Calculated properties

| crystal | symmetry | system | functional | remark | isotropic hyperfine interaction with the ²⁹Si nucleus [MHz] | b(²⁹Si) (A∥ = a + 2b) [MHz] |
|---|---|---|---|---|---|---|
| diamond cubic silicon | Fd-3m | C_{i}–In_{Si} complex, charge 0, spin 1/2, about Cs symmetry, nucleus: Si with 1 C at 1.81 Å and 3 Si at 2.33 to 2.39 Å, 1.81 Å from the atom with the most spin | r2SCAN on HSE06 geometries | sensitive to the k-mesh; rough, as it's sensitive to the k-mesh; the isotropic part lacks core polarization | 25.6 | 1.31 |